Calculated properties

compound; space group; case; method; remark; result
InGaSeTe; -; freestanding sheet; PBEsol; doubtful; ionization potential 5.45 eV
ordered ZnS0.5Se0.5; P-4m2; under uniaxial strain of +2.4% in the [001] direction; PET-OMat-S (machine-learned potential); -; volume 22.0 Å³ per atom